Relaxed structures from a DFT study of SiHI2 adsorbed on Ni-terminated δ-Ni2Si(100) (axes b < a < c) precovered with 5.7 I per nm²

They can include metastable forms and reference structures, such as a clean host or a free molecule. Learned potentials proposed many of the starting structures, and made any amorphous part.

A slab (HI8Ni48Si25), relaxed in rev-vdW-DF2 with the first 32 atoms held:
82
Lattice="10.2355 0 0 -0.551 10.2207 0 0 0 25" pbc="T T F"
Ni 0.311 1.679 6
Ni 7.85 4.234 6
Ni 5.154 6.789 6
Ni 2.457 9.344 6
Ni 4.737 0.949 6.646
Ni 2.041 3.504 6.646
Ni 9.58 6.059 6.646
Ni 6.883 8.614 6.646
Si 9.008 0.055 6.872
Si 6.311 2.61 6.872
Si 3.615 5.165 6.872
Si 0.918 7.72 6.872
Si 2.542 1.332 7.232
Si -0.155 3.887 7.232
Si 7.384 6.443 7.232
Si 4.687 8.998 7.232
Ni 8.507 2.226 7.459
Ni 5.81 4.782 7.459
Ni 3.114 7.337 7.459
Ni 0.417 9.892 7.459
Ni 6.777 0.401 8.104
Ni 4.081 2.956 8.104
Ni 1.384 5.511 8.104
Ni 8.923 8.067 8.104
Ni 0.762 2.154 8.508
Ni 8.3 4.709 8.508
Ni 5.604 7.264 8.508
Ni 2.907 9.819 8.508
Ni 9.268 0.329 9.154
Ni 6.571 2.884 9.154
Ni 3.874 5.439 9.154
Ni 1.178 7.994 9.154
Si 4.997 1.226 9.323
Si 2.299 3.782 9.302
Si 9.837 6.337 9.322
Si 7.142 8.884 9.301
Si 8.744 2.481 9.749
Si 0.667 10.152 9.734
Si 6.053 5.036 9.758
Si 3.349 7.588 9.754
Ni 2.79 1.6 9.883
Ni 0.089 4.154 9.884
Ni 7.63 6.708 9.907
Ni 4.934 9.264 9.876
Ni 7.213 0.866 10.639
Ni 4.52 3.429 10.616
Ni 1.827 5.979 10.619
Ni 9.402 8.538 10.617
Ni 5.16 6.8 11.03
Ni 2.459 9.345 11.037
Ni 0.303 1.662 11.06
Ni 7.856 4.231 11.056
Ni 1.988 3.496 11.527
Ni 6.837 8.62 11.54
Ni 4.703 0.934 11.565
Ni 9.528 6.062 11.557
Si 9.011 0.002 11.927
Si 6.268 2.588 11.967
Si 3.57 5.116 11.997
Si 0.898 7.685 11.991
Si 2.457 1.276 12.129
Si 9.977 3.811 12.127
Si 4.599 8.915 12.126
Si 7.297 6.437 12.188
Ni 5.769 4.74 12.417
Ni 3.072 7.268 12.428
Ni 8.441 2.141 12.459
Ni 0.409 9.843 12.505
Ni 3.898 2.861 13.039
Ni 1.197 5.388 13.041
Ni 6.596 0.234 13.111
Ni 8.794 8.049 13.05
H 6.093 9.351 14.223
Si 7.735 9.381 14.523
I 4.814 1.188 14.705
I 2.146 3.715 14.723
I 9.709 6.322 14.689
I 6.126 4.998 14.874
I 3.507 7.543 14.862
I 8.538 1.831 14.968
I 0.799 9.985 14.983
I 7.287 8.654 16.879

A slab (HI8Ni48Si25), relaxed in rev-vdW-DF2 with the first 32 atoms held:
82
Lattice="10.2355 0 0 -0.551 10.2207 0 0 0 25" pbc="T T F"
Ni 0.311 1.679 6
Ni 7.85 4.234 6
Ni 5.154 6.789 6
Ni 2.457 9.344 6
Ni 4.737 0.949 6.646
Ni 2.041 3.504 6.646
Ni 9.58 6.059 6.646
Ni 6.883 8.614 6.646
Si 9.008 0.055 6.872
Si 6.311 2.61 6.872
Si 3.615 5.165 6.872
Si 0.918 7.72 6.872
Si 2.542 1.332 7.232
Si -0.155 3.887 7.232
Si 7.384 6.443 7.232
Si 4.687 8.998 7.232
Ni 8.507 2.226 7.459
Ni 5.81 4.782 7.459
Ni 3.114 7.337 7.459
Ni 0.417 9.892 7.459
Ni 6.777 0.401 8.104
Ni 4.081 2.956 8.104
Ni 1.384 5.511 8.104
Ni 8.923 8.067 8.104
Ni 0.762 2.154 8.508
Ni 8.3 4.709 8.508
Ni 5.604 7.264 8.508
Ni 2.907 9.819 8.508
Ni 9.268 0.329 9.154
Ni 6.571 2.884 9.154
Ni 3.874 5.439 9.154
Ni 1.178 7.994 9.154
Si 5 1.231 9.326
Si 2.308 3.778 9.318
Si 9.842 6.337 9.302
Si 7.147 8.895 9.302
Si 6.048 5.039 9.745
Si 3.352 7.594 9.743
Si 0.666 10.151 9.722
Si 8.752 2.471 9.756
Ni 2.793 1.592 9.914
Ni 0.098 4.148 9.878
Ni 7.634 6.71 9.88
Ni 4.937 9.266 9.878
Ni 7.242 0.869 10.634
Ni 4.53 3.442 10.633
Ni 1.835 5.99 10.62
Ni 9.385 8.572 10.634
Ni 2.426 9.33 11.05
Ni 0.292 1.597 11.079
Ni 7.814 4.201 11.054
Ni 5.112 6.767 11.062
Ni 1.997 3.448 11.536
Ni 9.53 6.018 11.514
Ni 6.85 8.578 11.515
Ni 4.71 0.91 11.551
Si 6.264 2.559 12.032
Si 3.54 5.112 12.043
Si 0.845 7.675 12.007
Si 9.979 3.775 12.109
Si 7.279 6.348 12.12
Si 4.606 8.901 12.117
Si 8.423 10.189 12.107
Si 2.449 1.22 12.179
Ni 8.451 2.148 12.486
Ni 5.737 4.728 12.494
Ni 3.035 7.288 12.484
Ni 0.389 9.812 12.614
Ni 6.65 0.23 13.046
Ni 3.938 2.807 13.049
Ni 1.213 5.347 13.002
Ni 8.764 7.907 13.025
I 2.133 3.662 14.647
I 9.554 6.017 14.596
I 4.904 1.099 14.672
I 7.005 8.715 14.717
Si 0.742 9.444 14.825
I 8.766 2.197 14.952
I 5.807 4.996 14.966
I 2.829 7.774 15.004
H -0.194 8.64 15.664
I 1.906 0.692 16.826

A slab (HI8Ni48Si25), relaxed in rev-vdW-DF2 with the first 32 atoms held:
82
Lattice="10.2355 0 0 -0.551 10.2207 0 0 0 25" pbc="T T F"
Ni 0.311 1.679 6
Ni 7.85 4.234 6
Ni 5.154 6.789 6
Ni 2.457 9.344 6
Ni 4.737 0.949 6.646
Ni 2.041 3.504 6.646
Ni 9.58 6.059 6.646
Ni 6.883 8.614 6.646
Si 9.008 0.055 6.872
Si 6.311 2.61 6.872
Si 3.615 5.165 6.872
Si 0.918 7.72 6.872
Si 2.542 1.332 7.232
Si -0.155 3.887 7.232
Si 7.384 6.443 7.232
Si 4.687 8.998 7.232
Ni 8.507 2.226 7.459
Ni 5.81 4.782 7.459
Ni 3.114 7.337 7.459
Ni 0.417 9.892 7.459
Ni 6.777 0.401 8.104
Ni 4.081 2.956 8.104
Ni 1.384 5.511 8.104
Ni 8.923 8.067 8.104
Ni 0.762 2.154 8.508
Ni 8.3 4.709 8.508
Ni 5.604 7.264 8.508
Ni 2.907 9.819 8.508
Ni 9.268 0.329 9.154
Ni 6.571 2.884 9.154
Ni 3.874 5.439 9.154
Ni 1.178 7.994 9.154
Si 2.31 3.765 9.306
Si 9.842 6.338 9.308
Si 7.136 8.899 9.327
Si 4.998 1.222 9.354
Si 8.747 2.478 9.757
Si 6.044 5.035 9.758
Si 3.341 7.596 9.772
Si 0.643 10.127 9.776
Ni 2.788 1.574 9.921
Ni 0.101 4.148 9.855
Ni 7.635 6.715 9.86
Ni 4.931 9.264 9.928
Ni 7.22 0.9 10.643
Ni 4.553 3.401 10.617
Ni 1.804 5.972 10.579
Ni 9.344 8.517 10.656
Ni 0.321 1.676 11.038
Ni 7.847 4.246 11.009
Ni 5.171 6.825 11.008
Ni 2.468 9.387 11.032
Ni 2.052 3.432 11.535
Ni 9.539 6.015 11.548
Ni 4.722 0.915 11.613
Ni 6.857 8.605 11.571
Si 3.592 5.122 11.934
Si 8.945 0.05 12.045
Si 6.28 2.574 12.069
Si -0.159 3.819 12.091
Si 7.279 6.384 12.091
Si 0.849 7.64 12.089
Si 2.491 1.245 12.245
Ni 3.054 7.284 12.308
Si 4.651 8.954 12.254
Ni 5.766 4.75 12.413
Ni 0.327 9.799 12.392
Ni 8.49 2.251 12.457
Ni 1.308 5.396 12.965
Ni 6.759 0.328 13.077
Ni 3.99 2.885 13.052
Ni 8.78 7.812 13.133
H 8.39 6.591 14.144
Si 9.88 5.937 14.278
I 1.445 0.317 14.73
I 3.606 7.97 14.66
I 5.247 1.487 14.821
I 8.935 3.206 14.816
I 2.473 4.065 14.772
I 6.037 5.336 14.837
I 7.487 9.196 14.879
I 0.024 6.566 16.669

A slab (HI8Ni48Si25), relaxed in rev-vdW-DF2 with the first 32 atoms held:
82
Lattice="10.2355 0 0 -0.551 10.2207 0 0 0 25" pbc="T T F"
Ni 0.311 1.679 6
Ni 7.85 4.234 6
Ni 5.154 6.789 6
Ni 2.457 9.344 6
Ni 4.737 0.949 6.646
Ni 2.041 3.504 6.646
Ni 9.58 6.059 6.646
Ni 6.883 8.614 6.646
Si 9.008 0.055 6.872
Si 6.311 2.61 6.872
Si 3.615 5.165 6.872
Si 0.918 7.72 6.872
Si 2.542 1.332 7.232
Si -0.155 3.887 7.232
Si 7.384 6.443 7.232
Si 4.687 8.998 7.232
Ni 8.507 2.226 7.459
Ni 5.81 4.782 7.459
Ni 3.114 7.337 7.459
Ni 0.417 9.892 7.459
Ni 6.777 0.401 8.104
Ni 4.081 2.956 8.104
Ni 1.384 5.511 8.104
Ni 8.923 8.067 8.104
Ni 0.762 2.154 8.508
Ni 8.3 4.709 8.508
Ni 5.604 7.264 8.508
Ni 2.907 9.819 8.508
Ni 9.268 0.329 9.154
Ni 6.571 2.884 9.154
Ni 3.874 5.439 9.154
Ni 1.178 7.994 9.154
Si 4.996 1.225 9.32
Si 2.303 3.776 9.298
Si 9.844 6.335 9.332
Si 7.143 8.889 9.296
Si 8.747 2.492 9.736
Si 3.361 7.592 9.739
Si 6.051 5.035 9.752
Si 0.661 10.145 9.753
Ni 2.792 1.593 9.903
Ni 0.099 4.155 9.886
Ni 7.635 6.702 9.87
Ni 4.942 9.264 9.888
Ni 7.219 0.896 10.632
Ni 4.533 3.432 10.623
Ni 1.839 5.993 10.63
Ni 9.367 8.515 10.6
Ni 7.851 4.24 11.044
Ni 5.152 6.789 11.037
Ni 0.279 1.68 11.066
Ni 2.478 9.32 11.057
Ni 2.023 3.475 11.521
Ni 6.885 8.579 11.528
Ni 4.734 0.919 11.558
Ni 9.546 6.055 11.58
Si 8.961 0.037 11.947
Si 6.275 2.591 11.987
Si 3.578 5.124 11.989
Si 0.898 7.669 12.01
Si 10.002 3.804 12.123
Si 7.327 6.404 12.13
Si 4.648 8.904 12.138
Si 2.469 1.245 12.159
Ni 5.773 4.758 12.447
Ni 0.391 9.833 12.376
Ni 8.442 2.193 12.51
Ni 3.076 7.283 12.484
Ni 3.938 2.822 13.039
Ni 1.258 5.329 13.044
Ni 6.674 0.222 13.062
Ni 8.885 8.095 13.132
Si -0.247 9.814 14.491
I 4.787 1.014 14.656
I 2.105 3.543 14.702
I 9.763 6.212 14.683
H 9.962 0.926 14.886
I 5.908 4.969 14.93
I 3.496 7.385 14.935
I 7.193 8.96 14.919
I 8.371 2.693 14.974
I 0.754 9.293 16.716

A slab (I6Ni48Si24), relaxed in rev-vdW-DF2 with the first 32 atoms held:
78
Lattice="10.2355 0 0 -0.551 10.2207 0 0 0 25" pbc="T T F"
Ni 0.311 1.679 6
Ni 7.85 4.234 6
Ni 5.154 6.789 6
Ni 2.457 9.344 6
Ni 4.737 0.949 6.646
Ni 2.041 3.504 6.646
Ni 9.58 6.059 6.646
Ni 6.883 8.614 6.646
Si 9.008 0.055 6.872
Si 6.311 2.61 6.872
Si 3.615 5.165 6.872
Si 0.918 7.72 6.872
Si 2.542 1.332 7.232
Si -0.155 3.887 7.232
Si 7.384 6.443 7.232
Si 4.687 8.998 7.232
Ni 8.507 2.226 7.459
Ni 5.81 4.782 7.459
Ni 3.114 7.337 7.459
Ni 0.417 9.892 7.459
Ni 6.777 0.401 8.104
Ni 4.081 2.956 8.104
Ni 1.384 5.511 8.104
Ni 8.923 8.067 8.104
Ni 0.762 2.154 8.508
Ni 8.3 4.709 8.508
Ni 5.604 7.264 8.508
Ni 2.907 9.819 8.508
Ni 9.268 0.329 9.154
Ni 6.571 2.884 9.154
Ni 3.874 5.439 9.154
Ni 1.178 7.994 9.154
Si 4.994 1.22 9.301
Si 2.288 3.779 9.326
Si 9.829 6.323 9.335
Si 7.144 8.876 9.326
Si 8.734 2.471 9.77
Si 6.042 5.022 9.77
Si 3.354 7.585 9.764
Si 0.652 10.146 9.763
Ni 2.789 1.598 9.893
Ni 0.075 4.136 9.927
Ni 7.62 6.686 9.929
Ni 4.939 9.258 9.894
Ni 7.224 0.838 10.609
Ni 4.493 3.426 10.609
Ni 1.782 5.954 10.569
Ni 9.344 8.489 10.569
Ni 0.343 1.757 11.025
Ni 7.901 4.288 11.007
Ni 5.23 6.825 11.026
Ni 2.523 9.414 11.044
Ni 4.75 0.962 11.537
Ni 2.009 3.517 11.578
Ni 9.566 6.045 11.603
Ni 6.898 8.585 11.578
Si 8.987 0.022 12.001
Si 6.287 2.585 11.968
Si 3.582 5.141 12.002
Si 0.901 7.702 11.98
Si 2.499 1.316 12.165
Ni 3.108 7.326 12.196
Si 4.673 8.955 12.166
Ni 0.407 9.886 12.196
Ni 8.466 2.193 12.315
Si -0.19 3.894 12.275
Ni 5.778 4.739 12.317
Si 7.393 6.408 12.277
Ni 6.677 0.301 13.05
Ni 3.987 2.85 13.049
Ni 1.386 5.52 13.035
Ni 8.932 8.069 13.034
I 9.162 2.799 14.677
I 6.337 5.482 14.677
I 4.997 1.222 14.759
I 2.598 4.097 14.809
I 0.212 6.974 14.838
I 7.455 9.21 14.81
